| formula | system | functional | remark | result |
|---|---|---|---|---|
| a Si dangling bond (backed by two Si and one O) near the interface of Al2O3 on Si(001) | 0.6 Å into the Si from interface 2, the lower (001) face of Si against Al2O3, total charge +1, reaction: Si-H → bare Si + H in a nearby bond | HSE | one path at one site in one model; this method missed its lab check | barrier height for the reverse reaction 0.59 eV |
| the gas-phase reaction Ir(CH2CHCHCH2)Cp → Ir(CH2CHCHCH)Cp + H | - | ωB97M-V//PBE0-D3(BJ) | not checked against measurements | Δ_rH(298 K) 416.2 kJ/mol |